Calculated properties

Q: What does rev-vdW-DF2 give for CH* on Co/Si-terminated CoSi(100) (slab cell with a surface area of 1.17 nm²)?
A: The work function at an adsorbate density of 6.8 nm⁻² is 4.04 eV, the mean Bader partial charge summed over each adsorbate, at 6.8 adsorbates per square nanometer is -1.49 e, the work function at an adsorbate density of 10.2 nm⁻² is 3.99 eV and the mean Bader partial charge summed over each adsorbate, at 10.2 adsorbates per square nanometer is -1.25 e.

Task: estimate the HSE06 on r²SCAN geometries result for an O atom (bonded to 2 In, 1 Ga and 1 Zn; 2.63 Å from the defect) at an O vacancy (charge 0; the missing O was bonded to 2 In and 2 Zn; nearest metals Zn at 1.6 Å, Zn at 1.9 Å, In at 2.1 Å, In at 2.5 Å and Ga at 3.4 Å) in amorphous oxide with a metal composition of In:Ga:Zn = 2:1:1 (remark: such values missed their lab check; a learned potential made the glass).
Answer: NQCC C_Q for ¹⁷O -1.79 MHz

Q: What does RPA@PBEsol//r²SCAN+rVV10 give for AlMe2Cl adsorbed on bare monoclinic HfO2(001) (associative (non-dissociative) adsorption at 0.95 nm⁻²) (remark: not checked against measurements; counts from the monomer, though the vapour can be largely dimers; the surface is metastable, as it has a lower form; a bond of the surface opens)?
A: The adsorbate binding energy E<sub>b</sub> (more negative = stronger binding) is -3.19 eV.

Q: What does r2SCAN meta-GGA give for a Ga atom (bonded to 4 O; 3.59 Å from the defect) at an O vacancy (charge 0; the missing O was bonded to 3 In; nearest metals In at 1.8 Å, In at 2.3 Å, In at 2.3 Å, Ga at 3.6 Å and Zn at 3.6 Å) in amorphous InGaZnO4 of low density (5.53 g/cm³) (remark: such values missed their lab check; a learned potential made the glass)?
A: The gallium-71 quadrupolar coupling C_Q is -11.9 MHz and the electric field gradient asymmetry parameter is 0.45.

Q: What does PBEsol on rescaled r²SCAN geometries give for P bound to the Al vacancy in nickel monoaluminide (space group Pm-3m, #221) (remark: not checked against measurements; the lone vacancy reconstructs, with one Ni atom moved from its own site to a site of Al)?
A: The log₁₀(N<sub>vac</sub>/N<sub>host</sub>) for a trapped P fraction of 0.5 at T = 100 °C is -69.8, the log₁₀(N<sub>vac</sub>/N<sub>host</sub>) for a trapped P fraction of 0.5 at T = 400 °C is -38.1 and the log₁₀(N<sub>vac</sub>/N<sub>host</sub>) for a trapped P fraction of 0.5 at T = 800 °C is -23.4.

Task: estimate the DFT (PBEsol) result for HfO<sub>2</sub> in the polar orthorhombic (Pca2₁) phase with anion-site N (3.12%) and compensating vacancies on 1.56% of the O sites ((111) film, biaxial misfit strain -2%, Hf<sub>32</sub>O<sub>61</sub>N<sub>2</sub> computational cell, one domain, axis 1 longest, P defined relative to fluorite and pointing along axis 3) (remark: not checked against measurements).
Answer: piezoelectric coefficient e<sub>33</sub> -1.34 C m⁻², piezoelectric coefficient e<sub>31</sub> -1.01 C m⁻², piezoelectric coefficient e<sub>32</sub> -1.33 C m⁻², piezoelectric coefficient e<sub>15</sub> -0.08 C m⁻² and piezoelectric coefficient e<sub>24</sub> 0.72 C m⁻²

Task: estimate the HSE06 hybrid DFT result for wurtzite-phase Ga<sub>0.75</sub>Sc<sub>0.25</sub>N in which 4.17% vacancies on the cation sublattice are compensated by 4.17% vacancies on the nitrogen sublattice (fully relaxed Ga<sub>34</sub>Sc<sub>12</sub>N<sub>46</sub> supercell, one special quasi-random structure).
Answer: lattice parameter a 3.250 angstrom and c 5.228 angstrom

Task: estimate the rev-vdW-DF2 result for an ordered monolayer of the phosphonic acid C12H11O3P (R-PO(OH)2 → RPO3H* + ½ H2, R = biphenyl-4-yl) on unmodified molybdenum (110) (grafting density 3.58 molecules/nm², 1 per simulation cell) (remark: this kind of calculation missed its lab check; such tilts were far too large).
Answer: angle between the chain axis and the surface normal 41 deg

Q: What does HSE06 on r²SCAN geometries give for an added K atom in a-ZrSiO<sub>4</sub> (total charge +1, E<sub>F</sub> halfway between the band edges, sample mean over cells with the metal at each cell's lowest-energy site) (remark: not checked against measurements; a learned potential made the glass)?
A: The solution energy relative to a free potassium atom is -3.91 eV.

Task: estimate the r²SCAN+rVV10 result for Rh_4/SiO<sub>2</sub>(101) (α-cristobalite, 2.4 OSiMe3 nm⁻², 2.4 OH nm⁻²) (prior to any reaction with the substrate) (remark: this method missed its lab check; may include a change of the surface itself; an atom lies within the surface; rests on an intact structure that is metastable against reacting with the surface; the flat form isn't level).
Answer: energy of the heaped or upright form less the flat-lying form -0.53 eV

Q: What does r2SCAN meta-GGA give for a normal As-As bond close to the interface between Al<sub>2</sub>O<sub>3</sub> and the As-terminated In<sub>0.5</sub>Ga<sub>0.5</sub>As(001) surface (1.2 Å into the In0.5Ga0.5As from interface 1, the upper As-terminated (001) face of In0.5Ga0.5As against Al2O3, total charge +1, reaction: among the atoms of As-H-As, a step that breaks As-As and As-H and forms As-As, O-H and Al-O) (remark: one path at one site in one model; a more direct path may be much lower; more than one step, with one saddle converged; the products have a lower arrangement; only H's modes are counted; not checked against measurements)?
A: The forward-barrier shift from zero-point motion with hydrogen is -0.081 eV, the ZPE(TS) − ZPE(initial state), D isotope is -0.057 eV, the change in reverse barrier height due to zero-point energy, H case is -0.169 eV, the zero-point shift of the backward barrier, ²H is -0.119 eV, the ZPE(final state) − ZPE(initial state), H isotope is 0.088 eV and the ΔZPE of reaction for D is 0.062 eV.

Task: estimate the r²SCAN ΔSCF result for Te on Si's site next to interstitial O in diamond cubic Si (space group Fd-3m) (charge 0, atom: O with 2 Si at 1.60 to 1.63 Å, part of the defect) (remark: such values missed their lab check; one k-point can split like atoms by about 0.3 eV).
Answer: initial-state component of the O 1s XPS chemical shift, referenced to the oxygen interstitial in the 0 charge state 0.43 eV

Q: What does ωB97M-V/C-PCM//B3LYP-D4 give for the aqueous cleavage of the Hf-N bond of Hf(OH)3-NH2 (a cluster model of the oxidised surface of a nitride of Hf) by HF2⁻ (3 further explicit waters, etchant at 1 mol/L, a path on which the metal first binds the new group) (remark: this method missed its lab check; the change with temperature is unreliable; the metal has fewer neighbors than in many solids, so may react far more easily than its film; the metal may hold too few waters; ωB97M-V's barriers on metals are below measured ones)?
A: The log10 of the reaction rate per bond in 1/s from the Eyring equation at 80 °C with 1 M etchant is 3.2.

Task: estimate the rev-vdW-DF2 on r²SCAN+rVV10 geometries result for isolated In atom on defective free-standing ML GaSe (one V_Se, upper face) (remark: not checked against measurements).
Answer: out-of-plane diffusion barrier across the sheet from the top side, from the landing site 2.18 eV and E<sub>b</sub>(bottom→top) through the sheet, referenced to the landing site 2.05 eV

Task: estimate the transition-state theory on r²SCAN+rVV10 result for aniline adsorbed on bare W(110) slab (in-plane cell area 1.13 nm²).
Answer: Arrhenius activation energy of molecular desorption at 250 °C 3.70 eV, log10 of the pre-exponential factor for molecular desorption in s⁻¹ at 250 °C 19.5, log10 of the molecular desorption rate constant in s⁻¹ at 150 °C -24.6, log10 of the molecular desorption rate constant in s⁻¹ at 250 °C -16.1, log10 of the molecular desorption rate constant in s⁻¹ at 350 °C -10.4 and log10 of the molecular desorption rate constant in s⁻¹ at 450 °C -6.3

Task: estimate the transition-state theory on rev-vdW-DF2//r²SCAN+rVV10 (no better than guessing on published processes) result for the initial uptake of tricarbonyl(trimethylenemethane)ruthenium after the inhibitor aniline (100 Pa; a full layer wherever it stays) on bare Ru(0001) versus amorphous Ta2O5 with 4.7 OH per nm² (precursor at 10 Pa) (remark: this method missed its lab check on sticking probabilities; first steps on ideal surfaces, not a film's selectivity; one patch of a glass that a learned potential made; the slab has a lower form; this approach missed its lab check on selectivity; uptake on Ru(0001) may be too high; uptake on Ta2O5 may be too low).
Answer: log10 of the uptake rate ratio of Ru(0001) to Ta<sub>2</sub>O<sub>5</sub> at 150 °C 31.2, log10 of the uptake rate ratio of Ru(0001) to Ta<sub>2</sub>O<sub>5</sub> at 250 °C 26.2 and log10 of the uptake rate ratio of Ru(0001) to Ta<sub>2</sub>O<sub>5</sub> at 350 °C 22.8

Q: What does ωB97X-D3(BJ) give for the gas-phase addition Nb((CH3)3CN)(N(CH3)2)3 + HCl → Nb((CH3)3CNH)(N(CH3)2)3Cl?
A: The q<sub>Hirshfeld</sub>(Nb) in the product is 0.82 e.

Task: estimate the r²SCAN-D4//rev-vdW-DF2 result for solid Co(C15H26P)(CO) (C15H26P has SMILES CCP(CC)CC[c-]1c(C)c(C)c(C)c1C) (molecular crystal, space group P212121, 4 formula units per primitive cell) (remark: the same calculation in rev-vdW-DF2 missed its lab check on differences between like compounds).
Answer: electronic sublimation energy (no vibrational corrections) 106.8 kJ/mol, enthalpy of sublimation at 298 K, estimated as the static sublimation energy minus 2RT 101.8 kJ/mol and D4 contribution to ΔE<sub>sub</sub> (static) 70.2 kJ/mol

Q: What does r²SCAN+rVV10 give for the ligand transfer F* + HCl → Cl* + HF, which hands Cl to a top Hf atom (originally bonded to 6 F) on HfF4(100) (1.52 nm² cell)?
A: The equilibrium length of the newly formed Cl-Hf bond in the optimized product structure is 2.30 angstrom.

Q: What does rev-vdW-DF2//r²SCAN+rVV10 give for tBuOH adsorbed on hydroxylated α-Al2O3(0001), with 15.3 bridging OH per nm² (coverage 0.73 per nm², intact) (remark: not checked against measurements)?
A: The adsorbate binding energy E<sub>b</sub> (more negative = stronger binding) is -0.80 eV.

Q: What does harmonic transition-state theory on r²SCAN+rVV10//rev-vdW-DF2 give for the splitting of adsorbed O<sub>2</sub> into 2 adsorbed oxygen atoms on the ruthenium (10-15) surface carrying 5.9 C<sub>2</sub>H<sub>5</sub> species per square nanometer (slab cell with a surface area of 1.35 nm²) (remark: the same calculation in rev-vdW-DF2 missed its lab check on clean surfaces' barriers; the layer rearranges into a lower form than its reference; the layer has a lower arrangement that the search missed; the layer rearranges into a higher form than its reference, and a lower one may exist; the search may have missed a lower arrangement of the layer)?
A: The log10(k<sub>rev</sub>/s⁻¹) at 300 °C, per site at unit coverages is -19.4.

Task: estimate the DFT-LDA result for Zn and Si co-doped wurtzite GaN (16.7% and 16.7% of cation sites, respectively) ((0001) film, 0% epitaxial strain, one Ga<sub>32</sub>Zn<sub>8</sub>Si<sub>8</sub>N<sub>48</sub> SQS supercell) (remark: not checked against measurements).
Answer: lattice parameter a 3.124 angstrom and c 5.094 angstrom

Q: What does r²SCAN+rVV10 give for Si-doped wurtzite AlN with Si on 18.8% of cation sites and charge-compensating vacancies on 6.25% of cation sites (fully relaxed Al<sub>36</sub>Si<sub>9</sub>N<sub>48</sub> supercell, one special quasi-random structure)?
A: The density is 3.243 g/cm³, the effective frequency of polar phonons polarised perpendicular to c is 674 cm⁻¹ and the effective polar phonon frequency (∥ c) is 594 cm⁻¹.

Q: What does LAK + defect scattering theory give for a Ni dopant on an Al site in scandium trialuminide (space group Pm-3m, #221) (remark: not checked against measurements)?
A: The dρ_0/dc (c → 0) is 10.8 μΩ cm per at.%.